amorphous InGaZnO4 (cooled at 270 K/ps), O atom (bonded to 1 In, 1 Ga and 1 Zn at 1.82 to 2.11 Å), defect-free, quenched sample 5 by r²SCAN with semicore states (remark: such values missed their lab check; a learned potential made the glass) -> C_Q (e²qQ/h) of ¹⁷O 4.75 MHz